DFT results

Within HSE06 with spin-orbit coupling where it matters, at 300 K, In1 O6 Te1 Tl1 (P321) (carriers: electrons) is found to have a density of states effective mass for electrons m_de with the HSE06 hybrid functional of 0.21 m₀.